First-principles data

[PBEsol, at 300 K with vibrations, on the crystal relaxed again in that] chalcopyrite P₂SnZn: mean atomic volume = 22.4 Å3/atom